Calculated properties

tetragonal Sc3Pd2Au7 in P4/mmm, No. 123, spin-restricted | DFT (r2SCAN) | calculated band gap: 0.00 eV